Computed values

According to r2SCAN's bands with HSE06's correction to the gap (with spin-orbit coupling), BaSiH6 (space group R-3m) (temperature: 600, doping: 21) has a theoretical CBM − VBM energy difference with spin-orbit interaction (negative for overlap) of 3.05 eV.